{"formula": "Si(100)-(2×1) with two H per dimer, one on each dimer atom", "case": "reaction SiMe3(NMe2) → SiMe3* + NMe2* (opening one of the surface's Si-Si bonds; SiMe3(NMe2) = (dimethylamino)trimethylsilane), 1.18 nm² of surface per supercell", "xc": "HSE06-D3(BJ)//r2SCAN+rVV10", "remark": "r2SCAN+rVV10 missed its lab check on barriers", "E_a from the adsorbed state [eV]": 2.03, "E_TS relative to the separated reactants [eV]": 1.48}